Computed values

At the r²SCAN+rVV10 level, Na$_5$InSe$_4$ (space group #11) shows a formation energy of -1.18 eV/atom.
At the DFT (r2SCAN) level, Mn5B6 (space group Cmmm) shows an electrons per atom (filled shells, Mn 3d) of 5.8, a band centre from the Fermi level (filled shells, Mn 3d) of -2.66 eV, an electrons per atom (filled shells, B 2p) of 2.7 and a band centre from the Fermi level (filled shells, B 2p) of -5.44 eV.
When P4N4F8 (P21/c) is measured, the refractive index is 1.463 (at 589 nm, greatest principal value, 293 K). According to r²SCAN+rVV10 shifted to the HSE06 gap, P$_4$N$_4$F$_8$ (space group #14) has a refractive index at 589 nm (at 25° from a) of 1.49, a refractive index at 589 nm (along b) of 1.54 and a refractive index at 589 nm (at 44° from c) of 1.58.
According to DFT (r2SCAN), Co$_2$PdPt$_4$Cu (space group #99) has an electrons per atom (filled shells, Co 3d) of 7.6, a band centre from the Fermi level (filled shells, Co 3d) of -2.80 eV, an electrons per atom (filled shells, Pd 4d) of 9.3, a band centre from the Fermi level (filled shells, Pd 4d) of -2.70 eV, an electrons per atom (filled shells, Pt 5d) of 9.0 and a band centre from the Fermi level (filled shells, Pt 5d) of -3.44 eV.